DFT results

r2SCAN meta-GGA run on orthorhombic WFeCo in #74 finished: unscreened Drude plasma frequency ħω_p = 3.88 eV, minimum unscreened plasma energy over polarizations = 3.65 eV, ħω of the lowest plasmon = 21.52 eV, opaque-surface solar absorptance α_sol = 38 %, light transmittance τv of a 10 nm layer = 16 %, width of the energy range where the principal components of Re ε differ in sign = 0.00 eV
r2SCAN meta-GGA run on CsCl-type YPd finished: unscreened Drude plasma frequency ħω_p = 6.53 eV, ħω of the lowest plasmon = 11.13 eV, negative of the ratio of the real to the imaginary part of the permittivity at 633 nm = 0.73, opaque-surface solar absorptance α_sol = 39 %, light transmittance τv of a 10 nm layer = 49 %, avg. Im ε_inter for λ from 800 to 2500 nm = 5.6